Calculations on an O atom (bonded to 1 Ga and 3 Zn; 3.37 Å from the defect) at an O vacancy holding two H (charge +2; as one H on metal and a hydroxyl; the missing O was bonded to 1 In, 1 Ga and 2 Zn; nearest metals In at 1.8 Å, Zn at 2.0 Å, Zn at 2.2 Å, Ga at 2.4 Å and Zn at 3.6 Å) in amorphous indium gallium zinc oxide with an atomic ratio of In:Ga:Zn = 2:1:1 with r²SCAN (remark: such values missed their lab check; a learned potential made the glass) yield a ¹⁷O quadrupolar coupling constant C_Q of -2.34 MHz and an EFG tensor asymmetry of 0.37.
With HSE06 on r²SCAN geometries, we obtain for an O atom (bonded to 3 Ga and 1 Zn at 1.93 to 2.09 Å) in amorphous indium gallium zinc oxide with an atomic ratio of In:Ga:Zn = 1:3:2 (pristine, quenched model 2) (remark: such values missed their lab check; a learned potential made the glass; the sign means little, as η is near 1) a ¹⁷O quadrupolar coupling constant C_Q of 1.65 MHz.
Calculations on an O atom (bonded to 2 In and 2 Ga at 1.90 to 2.29 Å) in amorphous InGaO_x (In/Ga = 2/1) (pristine, quenched model 2) with r²SCAN with semicore states (remark: such values missed their lab check; a learned potential made the glass) yield a ¹⁷O quadrupolar coupling constant C_Q of 3.29 MHz.
Calculations on an O atom (bonded to 1 In and 3 Zn; 2.92 Å from the defect) at an O vacancy holding one H (charge -1; as H on metal; the missing O was bonded to 3 In; nearest metals In at 1.9 Å, In at 1.9 Å, In at 2.0 Å, Zn at 2.9 Å and Ga at 3.5 Å) in amorphous phase of InGaZnO$_4$ (3 K/ps quench) with LAK on r²SCAN geometries (remark: such values missed their lab check; a learned potential made the glass; metals trap two of the electrons, and in HSE06 such forms are almost never as stable as charge +1; includes a lasting rearrangement of the glass) yield a ¹⁷O quadrupolar coupling constant C_Q of -2.12 MHz.
With HSE06 on r²SCAN geometries, we obtain for an O atom (bonded to 1 In, 1 Ga and 2 Zn; 3.71 Å from the defect) at an O vacancy (charge 0; the missing O was bonded to 2 In and 2 Zn; nearest metals In at 1.6 Å, Zn at 1.8 Å, Zn at 2.1 Å, In at 2.3 Å and Ga at 3.7 Å) in amorphous indium gallium zinc oxide with an atomic ratio of In:Ga:Zn = 5:1:6 (remark: such values missed their lab check; a learned potential made the glass) a ¹⁷O quadrupolar coupling constant C_Q of 3.69 MHz.
Calculations on an O atom (bonded to 2 In and 1 Zn; 3.84 Å from the defect) at an O vacancy holding one H (charge -1; as H on metal; the missing O was bonded to 2 In and 2 Zn; nearest metals In at 2.2 Å, In at 2.2 Å, Zn at 2.5 Å, Zn at 2.9 Å and Zn at 3.0 Å) in amorphous indium gallium zinc oxide with an atomic ratio of In:Ga:Zn = 2:1:2 with HSE06 on r²SCAN geometries (remark: such values missed their lab check; a learned potential made the glass; it may ionize in a larger cell; metals trap two of the electrons, and in HSE06 such forms are almost never as stable as charge +1; includes a lasting rearrangement of the glass) yield a ¹⁷O quadrupolar coupling constant C_Q of 3.69 MHz.
Calculations on an O atom (bonded to 4 In; 3.12 Å from the defect) at interstitial H (charge -1; as H on metal; nearest metals In at 1.8 Å, In at 2.0 Å, In at 2.9 Å, In at 2.9 Å and In at 3.0 Å) in amorphous InZnO_x (In/Zn = 1/1) with LAK on r²SCAN geometries (remark: such values missed their lab check; a learned potential made the glass; usually not the lowest form at this charge) yield a ¹⁷O quadrupolar coupling constant C_Q of -2.25 MHz.
With LAK on r²SCAN geometries, we obtain for an O atom (bonded to 3 In and 1 Ga; 3.52 Å from the defect) at interstitial H (charge -1; as a hydroxyl; nearest metals Zn at 2.3 Å, Ga at 2.4 Å, In at 2.6 Å, In at 2.6 Å and In at 2.9 Å) in amorphous indium gallium zinc oxide with an atomic ratio of In:Ga:Zn = 10:1:1 (remark: such values missed their lab check; a learned potential made the glass; it may ionize in a larger cell; metals trap two of the electrons, and in HSE06 such forms are almost never as stable as charge +1; includes a lasting rearrangement of the glass) a ¹⁷O quadrupolar coupling constant C_Q of -2.88 MHz.
Calculations on an O atom (bonded to 3 In and 1 Zn; 3.40 Å from the defect) at an O vacancy holding one H (charge -1; as H on metal; the missing O was bonded to 2 In and 1 Ga; nearest metals In at 1.7 Å, In at 1.8 Å, In at 2.1 Å, In at 3.0 Å and In at 3.6 Å) in amorphous In-Ga-Zn oxide (In:Ga:Zn = 4:1:1) with r²SCAN (remark: such values missed their lab check; a learned potential made the glass; it may ionize in a larger cell; metals trap two of the electrons, and in HSE06 such forms are almost never as stable as charge +1) yield a ¹⁷O quadrupolar coupling constant C_Q of 1.16 MHz and an EFG tensor asymmetry of 0.48.
With LAK on r²SCAN geometries, we obtain for an O atom (bonded to 1 In and 2 Ga; 3.83 Å from the defect) at an O vacancy holding two H (charge +2; as one H on metal and a hydroxyl; the missing O was bonded to 3 In and 1 Zn; nearest metals In at 2.0 Å, Zn at 2.1 Å, In at 2.3 Å, In at 2.7 Å and Ga at 3.1 Å) in amorphous indium gallium zinc oxide with an atomic ratio of In:Ga:Zn = 4:2:3 (remark: such values missed their lab check; a learned potential made the glass; the sign means little, as η is near 1) a ¹⁷O quadrupolar coupling constant C_Q of -4.21 MHz.
With r²SCAN with semicore states, we obtain for an O atom (bonded to 2 In and 2 Zn at 1.87 to 2.49 Å) in amorphous indium gallium zinc oxide with an atomic ratio of In:Ga:Zn = 5:1:3 (pristine, quenched model 2) (remark: such values missed their lab check; a learned potential made the glass) a ¹⁷O quadrupolar coupling constant C_Q of -2.22 MHz.
With HSE06 on r²SCAN geometries, we obtain for an O atom (bonded to 3 Ga; 3.56 Å from the defect) at an O vacancy holding two H (charge +2; as one H on metal and a hydroxyl; the missing O was bonded to 3 Ga; nearest metals Ga at 1.8 Å, Ga at 1.9 Å, Ga at 2.2 Å, Ga at 2.8 Å and Ga at 2.9 Å) in amorphous Ga$_2$O$_3$ (remark: such values missed their lab check; a learned potential made the glass) a ¹⁷O quadrupolar coupling constant C_Q of 6.21 MHz.
With r²SCAN, we obtain for an O atom (bonded to 1 Ga and 2 Zn at 1.79 to 1.98 Å) in amorphous GaZnO_x (Ga/Zn = 1/5) (pristine, quenched model 2) (remark: such values missed their lab check; a learned potential made the glass) a ¹⁷O quadrupolar coupling constant C_Q of 4.15 MHz and an EFG tensor asymmetry of 0.70.
Calculations on an O atom (bonded to 2 In, 1 Ga and 1 Zn; 3.06 Å from the defect) at an O vacancy (charge +2; the missing O was bonded to 2 In and 2 Zn; nearest metals Zn at 1.9 Å, In at 2.2 Å, In at 2.3 Å, Zn at 2.5 Å and In at 3.6 Å) in amorphous indium gallium zinc oxide with an atomic ratio of In:Ga:Zn = 3:1:2 with LAK on r²SCAN geometries (remark: such values missed their lab check; a learned potential made the glass; the sign means little, as η is near 1) yield a ¹⁷O quadrupolar coupling constant C_Q of 3.22 MHz.
With r²SCAN, we obtain for an O atom (bonded to 2 In and 2 Zn at 1.97 to 2.19 Å) in amorphous indium gallium zinc oxide with an atomic ratio of In:Ga:Zn = 2:2:1 (pristine, quenched model 5) (remark: such values missed their lab check; a learned potential made the glass) a ¹⁷O quadrupolar coupling constant C_Q of -3.02 MHz and an EFG tensor asymmetry of 0.71.
With HSE06 on r²SCAN geometries, we obtain for an O atom (bonded to 2 In, 1 Ga and 1 Zn; 2.91 Å from the defect) at an O vacancy (charge +2; the missing O was bonded to 1 Ga and 2 Zn; nearest metals Zn at 1.9 Å, Zn at 2.1 Å, Ga at 2.6 Å, Ga at 3.1 Å and Zn at 3.2 Å) in amorphous indium gallium zinc oxide with an atomic ratio of In:Ga:Zn = 1:1:2 (remark: such values missed their lab check; a learned potential made the glass) a ¹⁷O quadrupolar coupling constant C_Q of 4.03 MHz.
Calculations on an O atom (bonded to 3 Ga; 2.12 Å from the defect) at an O vacancy (charge +2; the missing O was bonded to 2 Ga and 1 Zn; nearest metals Ga at 2.0 Å, Zn at 2.4 Å, Ga at 2.9 Å, Ga at 3.0 Å and Ga at 3.1 Å) in amorphous GaZnO_x (Ga/Zn = 5/1) with LAK on r²SCAN geometries (remark: such values missed their lab check; a learned potential made the glass; includes a lasting rearrangement of the glass) yield a ¹⁷O quadrupolar coupling constant C_Q of 4.41 MHz.
With LAK on r²SCAN geometries, we obtain for an O atom (bonded to 1 In and 2 Ga; 3.18 Å from the defect) at an O vacancy holding one H (charge -1; as H on metal; the missing O was bonded to 3 Ga; nearest metals Ga at 1.4 Å, Zn at 2.0 Å, Ga at 2.3 Å, Zn at 3.0 Å and Ga at 3.2 Å) in amorphous indium gallium zinc oxide with an atomic ratio of In:Ga:Zn = 1:2:1 (remark: such values missed their lab check; a learned potential made the glass; metals trap two of the electrons, and in HSE06 such forms are almost never as stable as charge +1) a ¹⁷O quadrupolar coupling constant C_Q of 3.26 MHz.
Calculations on an O atom (bonded to 2 Ga and 2 Zn; 3.25 Å from the defect) at an O vacancy holding two H (charge +2; as one H on metal and a hydroxyl; the missing O was bonded to 1 In, 1 Ga and 2 Zn; nearest metals Ga at 1.9 Å, Zn at 2.0 Å, Zn at 2.2 Å, In at 3.1 Å and Ga at 3.5 Å) in amorphous indium gallium zinc oxide with an atomic ratio of In:Ga:Zn = 1:3:6 with HSE06 on r²SCAN geometries (remark: such values missed their lab check; a learned potential made the glass) yield a ¹⁷O quadrupolar coupling constant C_Q of 2.82 MHz.